Computed values

[PET-OMat-S+D3(BJ) (machine-learned potential)] Ag2Ba2S2Se [C2/m, #12]: heat of formation = -1.23 eV atom⁻¹
[HSE06] FeSi-type RuSi [P213, #198], silicon-site gold (Au_Si), 1/16 substitution (remark: doubtful: it includes the strain energy of another functional's geometry): energy of substitution = 4.66 eV